According to ωB97X-D3(BJ), the metathesis reaction ScHBr2 + SiH4 → ScH2Br + SiH3Br in the gas phase has a bond length r(Sc–Br) (reactant 1, reacting bond) of 2.43 Å, a Sc–Br Mayer bond order in the first reactant (reacting bond) of 1.06, a net charge on the Sc atom in reactant 1 by Hirshfeld partitioning of 0.65 e, an internuclear distance of the reacting Si–H bond in the second reactant of 1.48 Å, a MBO(Si–H) for the reacting bond in the second reactant of 0.96 and a Hirshfeld charge on Si in the second reactant of 0.29 e.